| Formula | Symmetry | Method | Softest optical mode frequency at q = 0 (negative if unstable) [1/cm] |
|---|---|---|---|
| HfZr7C4As | R3m | MACE-MPA-0 (machine-learned potential) | 98.10 |